the reaction Ru(C2H5)* → Ru* + C2H5* on Ru(10-11) by RPBE//rev-vdW-DF2 (remark: an earlier saddle may be higher) → activation barrier relative to the adsorbed reactant 0.85 eV